r²SCAN+rVV10 gives a neutral Be atom on Ga's site in clean GaAs(111)B-2×2 (1.66 nm² cell) an average Be–host bond length for Be in the second atomic layer of 2.23 Å, an average bond length between Be and its host neighbors in the fourth atomic layer of 2.28 Å and an average Be–host bond length for Be in the sixth atomic layer of 2.27 Å.